Computed values

Task: estimate the r²SCAN result for the (001) surface of NiCu3 (space group Pmmn) (4.3 Å film).
Answer: surface energy 1.73 J/m^2

Task: estimate the MACE-MPA-0 (machine-learned potential) result for a (001) slab of KCl3 (potassium trichloride) (space group P-1) (7.6 Å thick film).
Answer: surface energy 0.01 J/m^2

Task: estimate the r²SCAN result for F6PdSb(001) (space group Fm-3m) (4.2 Å thick film).
Answer: surface energy 0.09 J/m^2

Q: What does TM give for the (001) surface of In2S2Se (space group C2/c) (11.9 Å film) (remark: doubtful: it includes the strain energy of another functional's geometry)?
A: The surface energy is 0.17 J/m^2.